Computed values

[DFT-PBEsol] Pb₂SeTe(100) surface [Pmn2₁], 6.8 Å film: electron affinity = 4.08 eV
[r2SCAN+D3(BJ)] SnSSe [P6₃mc], 2D sheet, 3 layers: mean electron effective mass = 0.33 m_e
[HISS] Ga₂AlB₂As₅(010) surface [Cm], 5.6 Å film: theoretical band gap = 1.03 eV
[SG4] Pb3GeTe12 [I4/mmm]: density of states within about 0.4 eV of the Fermi level = 0.433 states/eV per atom